PBEsol predicts that Nb4VCrC2N4 in Cm (-1.5% biaxial strain in the (100) plane) (remark: without LO-TO splitting) has a highest Γ-point phonon frequency of 734 cm⁻¹. CHGNet 0.3.0 (machine-learned potential) predicts that Pb2SeTe in R-3m (-3% biaxial strain in the (0001) plane) has a lowest zone-center optical phonon frequency (negative if imaginary) of 13.25 cm⁻¹. PBEsol gives BaCuO2 in Cmcm a mean density of states in a window of roughly ±0.2 eV centred on E_F of 0.170 states/eV per atom. MACE-MPA-0+D3(BJ) (machine-learned potential) gives AlAs2In3Sb2 in P3m1 (at 4 GPa) a mean atomic volume of 28.0 A^3/atom.